Calculations on ordered Nb3Al0.5In0.5 (Pm-3, cubic) with PBE yield a lattice constant a of 5.259 Å, a mass per unit volume of 7.982 g/cm^3 and an average nearest-neighbor distance ⟨d_NN⟩ of 2.638 Å.

Calculations on a sheet of HfSSe (-0.8% uniaxial strain along a shortest lattice vector) with LDA yield a lattice constant a of 3.590 Å, a lattice parameter b of 6.264 Å, an average nearest-neighbor distance ⟨d_NN⟩ of 2.540 Å, a thickness between the outermost atoms of 3.196 Å, a shortest center-to-vertex distance in the Se coordination polyhedron of 2.633 Å and a longest Se–neighbour distance in the first coordination sphere of 2.643 Å.